Simulation summary

formula; symmetry; functional; result
Zr2NbB6; P6/mmm; DFT-PBEsol; "ρ_calc 6.457 g/cm³; average distance from each atom to its closest neighbor 2.027 Å; cell length a 5.427 Å; cell length c 3.430 Å; average Nb-site bond length (12 nearest neighbors) 2.482 Å"
AgHgPO4; Pc; DFT-r2SCAN; "ρ_calc 6.129 g/cm³; average distance from each atom to its closest neighbor 1.726 Å; b 6.091 Å; cell length c 8.373 Å; lattice parameter β (conventional cell) 129.0 °; mean distance between the O site and its first-shell neighbors 1.548 Å"